First-principles data

## rock-salt CoO (#225)
PBE+U results
remark: in its own antiferromagnetic order
net moment: 0.0 μB/atom

## ScNi2 (Fd-3m)
revTPSS results
net moment: 0.0 μB/atom

## TiBr2 (P-3m1)
vdW-DF2 results
remark: in its own antiferromagnetic order
net moment: 0.0 μB/atom

## C15 HfMo2
r2SCAN+D4 results
net moment: 0.0 μB/atom